Simulation summary

| compound | space group | system | theory | remark | result | experimental value |
|---|---|---|---|---|---|---|
| spinel SnGe2N4 | - | - | PET-MAD-S 1.6 (machine-learned potential) | - | polycrystalline shear modulus in the Voigt-Reuss-Hill approximation 130.4 GPa; Young's modulus E in the Hill approximation 324.8 GPa; elastic stiffness constant C11 306.4 GPa; elastic stiffness constant C12 165.2 GPa; elastic stiffness constant C44 196.5 GPa; frequency of the highest optical mode at Γ in the computed cell 864.4 cm⁻¹ | - |
| Ag7Cu3 | Amm2 | (010) surface, 4.0 Å film | EAM (force field) | - | γ_surf 1.02 J/m2 | - |
| W2SeTe3 | P21/m | sheet, 1 layer | vdW-DF2 | doubtful | conduction band minimum below the vacuum level 4.30 eV | - |
| Au3In4Sn2 (1 0 0) surface | I-4m2 | 9.3 Å thick film | r²SCAN | - | work function Φ 4.39 eV | - |
| RuNi2Pt2Pd | I-4m2 | - | HSE | - | magnetic moment 0.71 μ_B/atom | - |
| Ti2CoIrRh2 | P2/c | - | r²SCAN | - | formation energy per atom -0.60 eV/atom | - |
| URuGa | P-62m | - | GGA-PBEsol | - | unit cell dimension a 6.685 angstrom; lattice constant c 4.063 angstrom; density ρ 12.95 g/cc; ⟨d_NN⟩ 2.669 angstrom; shortest interatomic contact 2.574 angstrom | a = 7.076 Å (Fe2P type) |
| In5GaTeSe5 | - | 2D form | HSE | doubtful | ionization potential (IP) 6.16 eV | - |
| Zr3Co2Ga4 | P-6 | Ir substituting for Co (next to 3 Ga and 6 Zr), 1 in 6 | DFT-LDA | doubtful: it includes the strain energy of another functional's geometry | substitutional energy -0.56 eV | - |
| BiIn3Sb2Te9 | Cm | sheet, 1 layer | r²SCAN+rVV10+SOC | - | calculated energy gap 0.44 eV | - |
| ordered GaP0.5Sb0.5 | I-42d | Ge_P defect, on 1 of 10 sublattice sites | r²SCAN | - | substitutional energy 1.34 eV | - |
| MgPb3Sn2Se6 | P3m1 | neutral Pb_Se defect (site 6 of 6), 36-atom simulation cell, with respect to the elemental phases | r²SCAN | - | formation energy 3.50 eV | - |
| Tl2HgSiTe4 | I-42m | - | HSE | - | unit cell dimension a 8.561 angstrom; lattice constant c 7.145 angstrom; density ρ 7.279 g/cc; ⟨d_NN⟩ 2.828 angstrom; average nearest-neighbor distance around Hg (CN = 4) 2.869 angstrom | a = 8.393, c = 7.04 Å (tetragonal), density 7.687 g/cm³ (tetragonal, X-ray density) |
| scheelite-type LuVO4 | I41/a | La substituting for V, 12.5% La | HSE | - | total spin magnetic moment of the cell 2 μ_B | - |
| Sr2SnP2 | Cmc21 | - | HSE | - | density ρ 4.290 g/cc; ⟨d_NN⟩ 2.778 angstrom; unit cell dimension a 4.033 angstrom; b lattice parameter 20.44 angstrom; lattice constant c 6.684 angstrom; mean nearest-neighbour distance of P 2.588 angstrom | - |
| In2GaN3 (10-10) surface | P-3m1 | 11.1 Å thick film | SevenNet-0 (machine-learned potential) | - | γ_surf 1.00 J/m2 | - |
| In3Al6BC2 | C2/m | - | HSE | doubtful: the cell and its end members may not have kept one structure | mixing energy relative to InAl2C and InAl2B in the R-3m structure 3.758 meV per atom | - |
| CaMg2Cu4 | I4/mcm | (101) surface, 11.1 Å film | DFT-LDA | doubtful: it includes the strain energy of another functional's geometry | γ_surf 1.39 J/m2 | - |
| MgZrPd2 | - | slab model of the (110) surface, ca. 9 Å thick, outermost magnesium exchanged for zinc | HSE | - | work function Φ 4.08 eV | - |
| Sn2Se3 | R-3m | sheet, 1 layer | r²SCAN+D3(BJ) | - | energy of cleavage 0.34 J/m2 | - |
| Pt6AgSn | P4/mmm | neutral V_Pt defect (next to 4 Ag and 8 Pt), 32-atom supercell | N12 | - | DOS near E_F (about ±0.4 eV) 0.847 states/eV per atom | - |
| CrAsTe | P213 | - | PET-OMat-S (machine-learned potential) | - | formation energy per atom -0.14 eV/atom | - |
| Ni6Zn2Ge (10-10) surface | P-62m | 11.7 Å thick film | HSE | doubtful: it includes the strain energy of another functional's geometry | γ_surf 1.78 J/m2 | - |
| Ti3RhPt2 | P4/mmm | - | vdW-DF3-opt1 | - | atomic volume 14.9 Å³/atom | - |